Computed values

Q: What does rev-vdW-DF2 give for C2F6 [C2/m]?
A: The lattice energy (E_latt) is 28.5 kJ/mol.